* Sn3Si3C4Ge2 (Cm), +1.6% biaxial strain in the (001) plane, other dimensions held: LAK density of electronic states g(E) within roughly 0.4 eV on either side of the Fermi level 0.090 states/eV per atom